Computed values

Within PBE, the (100) surface of CoAuAs2S2 (space group P21) (11.8 Å film) is found to have an E_vac − E_F of 4.87 eV.